Relaxed structures from a DFT study of AlCl2F adsorbed on Al-terminated D023-ZrAl3(110)

They can include metastable forms and reference structures, such as a clean host or a free molecule. Learned potentials proposed many of the starting structures, and made any amorphous part.

A slab (Al67Cl2FZr18), relaxed in rev-vdW-DF2 with the first 48 atoms held:
88
Lattice="12.1265 0 0 -0.2084 12.1247 0 0 0 25" pbc="T T F"
Al 6.063 0 6
Al 0.993 1.01 6
Al 8.05 2.021 6
Al 2.979 3.031 6
Al 10.036 4.042 6
Al 4.966 5.052 6
Al -0.104 6.062 6
Al 6.952 7.073 6
Al 1.882 8.083 6
Al 8.938 9.094 6
Al 3.869 10.104 6
Al 10.925 11.114 6
Al 3.529 0.505 7.417
Zr 10.662 1.439 7.417
Zr 5.437 2.602 7.417
Al 0.444 3.537 7.417
Al 7.502 4.546 7.417
Zr 2.508 5.481 7.417
Zr 9.41 6.644 7.417
Al 4.416 7.579 7.417
Al 11.474 8.588 7.417
Zr 6.481 9.523 7.417
Zr 1.256 10.685 7.417
Al 8.389 11.62 7.417
Al 6.063 0 8.834
Al 0.993 1.01 8.834
Al 8.05 2.021 8.834
Al 2.979 3.031 8.834
Al 10.036 4.042 8.834
Al 4.966 5.052 8.834
Al -0.104 6.062 8.834
Al 6.952 7.073 8.834
Al 1.882 8.083 8.834
Al 8.938 9.094 8.834
Al 3.869 10.104 8.834
Al 10.925 11.114 8.834
Zr 3.451 0.581 10.25
Al 10.584 1.516 10.25
Al 5.515 2.525 10.25
Zr 0.522 3.46 10.25
Zr 7.423 4.623 10.25
Al 2.43 5.558 10.25
Al 9.488 6.567 10.25
Zr 4.495 7.502 10.25
Zr 11.396 8.665 10.25
Al 6.403 9.599 10.25
Al 1.334 10.608 10.25
Zr 8.467 11.543 10.25
Al 8.053 2.015 11.592
Al 10.031 4.044 11.577
Al -0.101 6.065 11.584
Al 1.88 8.078 11.582
Al 3.869 10.101 11.571
Al 5.855 12.123 11.605
Al 0.994 1.016 11.705
Al 2.966 3.015 11.71
Al 4.979 5.066 11.71
Al 6.941 7.063 11.715
Al 8.95 9.114 11.724
Al 10.903 11.102 11.724
Zr 5.455 2.589 13.043
Zr 9.426 6.649 13.042
Zr 1.255 10.666 13.041
Zr 10.647 1.459 13.059
Zr 2.518 5.465 13.067
Zr 6.463 9.527 13.051
Al 7.462 4.615 13.34
Al 3.462 0.557 13.361
Al 4.48 7.51 13.396
Al 11.404 8.657 13.428
Al 8.402 11.609 13.449
Al 0.527 3.458 13.464
Al 10.061 4.068 14.22
Al -0.096 6.064 14.237
Al 1.876 8.063 14.234
Al 3.842 10.054 14.209
Al 8.076 2.107 14.323
Al 5.796 12.029 14.341
Al 0.991 0.985 14.506
Al 4.981 5.066 14.511
Al 6.95 7.055 14.533
Al 8.934 9.12 14.543
Al 10.896 11.112 14.542
Al 3.011 3.042 14.639
Al 5.556 2.208 15.818
F 5.675 0.397 16.135
Cl 7.468 2.672 16.874
Cl 3.727 2.679 17.065

A slab (Al67Cl2FZr18), relaxed in rev-vdW-DF2 with the first 48 atoms held:
88
Lattice="12.1265 0 0 -0.2084 12.1247 0 0 0 25" pbc="T T F"
Al 6.063 0 6
Al 0.993 1.01 6
Al 8.05 2.021 6
Al 2.979 3.031 6
Al 10.036 4.042 6
Al 4.966 5.052 6
Al -0.104 6.062 6
Al 6.952 7.073 6
Al 1.882 8.083 6
Al 8.938 9.094 6
Al 3.869 10.104 6
Al 10.925 11.114 6
Al 3.529 0.505 7.417
Zr 10.662 1.439 7.417
Zr 5.437 2.602 7.417
Al 0.444 3.537 7.417
Al 7.502 4.546 7.417
Zr 2.508 5.481 7.417
Zr 9.41 6.644 7.417
Al 4.416 7.579 7.417
Al 11.474 8.588 7.417
Zr 6.481 9.523 7.417
Zr 1.256 10.685 7.417
Al 8.389 11.62 7.417
Al 6.063 0 8.834
Al 0.993 1.01 8.834
Al 8.05 2.021 8.834
Al 2.979 3.031 8.834
Al 10.036 4.042 8.834
Al 4.966 5.052 8.834
Al -0.104 6.062 8.834
Al 6.952 7.073 8.834
Al 1.882 8.083 8.834
Al 8.938 9.094 8.834
Al 3.869 10.104 8.834
Al 10.925 11.114 8.834
Zr 3.451 0.581 10.25
Al 10.584 1.516 10.25
Al 5.515 2.525 10.25
Zr 0.522 3.46 10.25
Zr 7.423 4.623 10.25
Al 2.43 5.558 10.25
Al 9.488 6.567 10.25
Zr 4.495 7.502 10.25
Zr 11.396 8.665 10.25
Al 6.403 9.599 10.25
Al 1.334 10.608 10.25
Zr 8.467 11.543 10.25
Al 6.062 0.003 11.575
Al 8.051 2.023 11.618
Al 10.029 4.043 11.565
Al -0.1 6.057 11.584
Al 1.885 8.086 11.585
Al 3.864 10.102 11.583
Al 1.009 1.023 11.71
Al 2.973 3.02 11.716
Al 4.986 5.062 11.725
Al 6.936 7.051 11.722
Al 8.939 9.093 11.695
Al 10.909 11.102 11.71
Zr 2.512 5.498 13.043
Zr 6.46 9.524 13.039
Zr 10.659 1.463 13.053
Zr 5.448 2.585 13.056
Zr 9.425 6.629 13.051
Zr 1.245 10.692 13.066
Al 3.468 0.563 13.397
Al 0.533 3.489 13.358
Al 7.474 4.566 13.442
Al 4.482 7.513 13.422
Al 8.449 11.56 13.359
Al 11.39 8.67 13.467
Al 10.103 4.068 14.218
Al -0.085 6.074 14.233
Al 1.878 8.089 14.239
Al 3.85 10.099 14.236
Al 5.819 12.103 14.217
Al 7.982 1.967 14.37
Al 1.017 1.019 14.511
Al 2.974 3.027 14.531
Al 4.99 5.054 14.544
Al 6.943 7.049 14.54
Al 8.902 9.084 14.483
Al 10.937 11.146 14.64
Al 10.346 1.553 15.879
F 8.525 1.699 16.156
Cl 10.471 11.648 16.959
Cl 11.09 3.07 17.228

A slab (Al67Cl2FZr18), relaxed in rev-vdW-DF2 with the first 48 atoms held:
88
Lattice="12.1265 0 0 -0.2084 12.1247 0 0 0 25" pbc="T T F"
Al 6.063 0 6
Al 0.993 1.01 6
Al 8.05 2.021 6
Al 2.979 3.031 6
Al 10.036 4.042 6
Al 4.966 5.052 6
Al -0.104 6.062 6
Al 6.952 7.073 6
Al 1.882 8.083 6
Al 8.938 9.094 6
Al 3.869 10.104 6
Al 10.925 11.114 6
Al 3.529 0.505 7.417
Zr 10.662 1.439 7.417
Zr 5.437 2.602 7.417
Al 0.444 3.537 7.417
Al 7.502 4.546 7.417
Zr 2.508 5.481 7.417
Zr 9.41 6.644 7.417
Al 4.416 7.579 7.417
Al 11.474 8.588 7.417
Zr 6.481 9.523 7.417
Zr 1.256 10.685 7.417
Al 8.389 11.62 7.417
Al 6.063 0 8.834
Al 0.993 1.01 8.834
Al 8.05 2.021 8.834
Al 2.979 3.031 8.834
Al 10.036 4.042 8.834
Al 4.966 5.052 8.834
Al -0.104 6.062 8.834
Al 6.952 7.073 8.834
Al 1.882 8.083 8.834
Al 8.938 9.094 8.834
Al 3.869 10.104 8.834
Al 10.925 11.114 8.834
Zr 3.451 0.581 10.25
Al 10.584 1.516 10.25
Al 5.515 2.525 10.25
Zr 0.522 3.46 10.25
Zr 7.423 4.623 10.25
Al 2.43 5.558 10.25
Al 9.488 6.567 10.25
Zr 4.495 7.502 10.25
Zr 11.396 8.665 10.25
Al 6.403 9.599 10.25
Al 1.334 10.608 10.25
Zr 8.467 11.543 10.25
Al 6.064 0.002 11.582
Al 8.049 2.027 11.603
Al 10.03 4.042 11.561
Al -0.103 6.059 11.587
Al 1.884 8.087 11.587
Al 3.863 10.101 11.585
Al 1.01 1.021 11.708
Al 2.983 3.03 11.698
Al 4.989 5.066 11.724
Al 6.934 7.052 11.723
Al 8.937 9.09 11.693
Al 10.912 11.1 11.712
Zr 10.658 1.451 13.049
Zr 2.51 5.504 13.038
Zr 9.422 6.62 13.043
Zr 6.458 9.526 13.038
Zr 5.458 2.586 13.054
Zr 1.248 10.695 13.079
Al 0.543 3.472 13.35
Al 7.468 4.574 13.434
Al 4.482 7.516 13.416
Al 11.405 8.639 13.434
Al 8.45 11.55 13.36
Al 3.46 0.579 13.452
Al 10.087 4.053 14.194
Al -0.089 6.06 14.238
Al 1.884 8.093 14.242
Al 3.858 10.107 14.24
Al 5.846 12.114 14.227
Al 8.039 1.994 14.342
Al 2.999 3.06 14.488
Al 4.992 5.062 14.543
Al 6.941 7.05 14.54
Al 8.906 9.067 14.471
Al 0.996 1.038 14.592
Al 10.931 11.055 14.598
Al 10.528 1.28 15.851
F 10.423 11.622 16.332
Cl 8.648 1.893 16.895
Cl 0.264 1.817 16.994

A slab (Al67Cl2FZr18), relaxed in rev-vdW-DF2 with the first 48 atoms held:
88
Lattice="12.1265 0 0 -0.2084 12.1247 0 0 0 25" pbc="T T F"
Al 6.063 0 6
Al 0.993 1.01 6
Al 8.05 2.021 6
Al 2.979 3.031 6
Al 10.036 4.042 6
Al 4.966 5.052 6
Al -0.104 6.062 6
Al 6.952 7.073 6
Al 1.882 8.083 6
Al 8.938 9.094 6
Al 3.869 10.104 6
Al 10.925 11.114 6
Al 3.529 0.505 7.417
Zr 10.662 1.439 7.417
Zr 5.437 2.602 7.417
Al 0.444 3.537 7.417
Al 7.502 4.546 7.417
Zr 2.508 5.481 7.417
Zr 9.41 6.644 7.417
Al 4.416 7.579 7.417
Al 11.474 8.588 7.417
Zr 6.481 9.523 7.417
Zr 1.256 10.685 7.417
Al 8.389 11.62 7.417
Al 6.063 0 8.834
Al 0.993 1.01 8.834
Al 8.05 2.021 8.834
Al 2.979 3.031 8.834
Al 10.036 4.042 8.834
Al 4.966 5.052 8.834
Al -0.104 6.062 8.834
Al 6.952 7.073 8.834
Al 1.882 8.083 8.834
Al 8.938 9.094 8.834
Al 3.869 10.104 8.834
Al 10.925 11.114 8.834
Zr 3.451 0.581 10.25
Al 10.584 1.516 10.25
Al 5.515 2.525 10.25
Zr 0.522 3.46 10.25
Zr 7.423 4.623 10.25
Al 2.43 5.558 10.25
Al 9.488 6.567 10.25
Zr 4.495 7.502 10.25
Zr 11.396 8.665 10.25
Al 6.403 9.599 10.25
Al 1.334 10.608 10.25
Zr 8.467 11.543 10.25
Al 8.052 2.021 11.572
Al 10.042 4.044 11.614
Al 12.021 6.055 11.562
Al 1.875 8.087 11.586
Al 3.869 10.107 11.585
Al 5.852 12.121 11.582
Al 1.005 1.03 11.723
Al 2.96 3.013 11.722
Al 4.966 5.051 11.692
Al 6.943 7.055 11.713
Al 8.951 9.104 11.707
Al 10.914 11.107 11.713
Zr 10.646 1.452 13.045
Zr 5.441 2.583 13.04
Zr 2.493 5.495 13.047
Zr 1.271 10.688 13.044
Zr 9.431 6.639 13.083
Zr 6.484 9.519 13.056
Al 3.461 0.57 13.423
Al 0.471 3.503 13.421
Al 7.442 4.607 13.387
Al 11.42 8.68 13.371
Al 8.444 11.571 13.389
Al 4.495 7.5 13.451
Al 8.037 1.995 14.214
Al -0.077 6.111 14.198
Al 1.893 8.1 14.238
Al 3.875 10.101 14.239
Al 5.85 12.11 14.235
Al 10.01 3.995 14.372
Al 0.991 1.038 14.542
Al 2.956 3.021 14.54
Al 4.95 5.016 14.477
Al 8.935 9.139 14.499
Al 10.918 11.12 14.524
Al 6.958 7.104 14.638
Al 9.487 6.486 15.943
Cl 9.884 4.325 16.727
Cl 7.341 6.725 16.931
F 10.43 7.404 16.993

A slab (Al67Cl2FZr18), relaxed in rev-vdW-DF2 with the first 48 atoms held:
88
Lattice="12.1265 0 0 -0.2084 12.1247 0 0 0 25" pbc="T T F"
Al 6.063 0 6
Al 0.993 1.01 6
Al 8.05 2.021 6
Al 2.979 3.031 6
Al 10.036 4.042 6
Al 4.966 5.052 6
Al -0.104 6.062 6
Al 6.952 7.073 6
Al 1.882 8.083 6
Al 8.938 9.094 6
Al 3.869 10.104 6
Al 10.925 11.114 6
Al 3.529 0.505 7.417
Zr 10.662 1.439 7.417
Zr 5.437 2.602 7.417
Al 0.444 3.537 7.417
Al 7.502 4.546 7.417
Zr 2.508 5.481 7.417
Zr 9.41 6.644 7.417
Al 4.416 7.579 7.417
Al 11.474 8.588 7.417
Zr 6.481 9.523 7.417
Zr 1.256 10.685 7.417
Al 8.389 11.62 7.417
Al 6.063 0 8.834
Al 0.993 1.01 8.834
Al 8.05 2.021 8.834
Al 2.979 3.031 8.834
Al 10.036 4.042 8.834
Al 4.966 5.052 8.834
Al -0.104 6.062 8.834
Al 6.952 7.073 8.834
Al 1.882 8.083 8.834
Al 8.938 9.094 8.834
Al 3.869 10.104 8.834
Al 10.925 11.114 8.834
Zr 3.451 0.581 10.25
Al 10.584 1.516 10.25
Al 5.515 2.525 10.25
Zr 0.522 3.46 10.25
Zr 7.423 4.623 10.25
Al 2.43 5.558 10.25
Al 9.488 6.567 10.25
Zr 4.495 7.502 10.25
Zr 11.396 8.665 10.25
Al 6.403 9.599 10.25
Al 1.334 10.608 10.25
Zr 8.467 11.543 10.25
Al 6.07 0.004 11.575
Al 8.045 2.014 11.575
Al 10.029 4.041 11.589
Al -0.102 6.065 11.586
Al 1.88 8.08 11.586
Al 3.869 10.111 11.589
Al 0.986 1.006 11.682
Al 2.968 3.017 11.708
Al 4.98 5.064 11.708
Al 6.956 7.08 11.683
Al 8.957 9.115 11.722
Al 10.904 11.095 11.722
Zr 10.636 1.451 13.045
Zr 9.433 6.639 13.038
Zr 6.469 9.548 13.046
Zr 1.261 10.662 13.038
Zr 5.44 2.599 13.092
Zr 2.512 5.477 13.063
Al 3.433 0.578 13.363
Al 0.505 3.463 13.424
Al 7.425 4.64 13.365
Al 4.491 7.519 13.427
Al 11.417 8.644 13.409
Al 8.434 11.576 13.433
Al 8.064 2.052 14.224
Al 10.036 4.052 14.241
Al -0.092 6.056 14.242
Al 1.889 8.071 14.242
Al 3.858 10.104 14.241
Al 5.824 12.11 14.225
Al 0.956 0.969 14.454
Al 6.993 7.11 14.455
Al 8.958 9.113 14.54
Al 10.906 11.095 14.54
Al 2.94 3.052 14.598
Al 4.945 5.089 14.601
Al 5.417 2.61 15.956
Cl 3.239 2.409 16.861
Cl 5.586 4.784 16.866
F 6.353 1.68 17.003
